Calculated properties

r2SCAN+rVV10 run on trigonal Zn₂MnTe₃ in No. 156 finished: field gradient Vzz (Mn) = -0.39 ×10²¹ V/m², field gradient's asymmetry (Mn) = 0.08, quadrupole coupling size (Mn) = 3.14 MHz, highest NQR line (Mn) = 0.941 MHz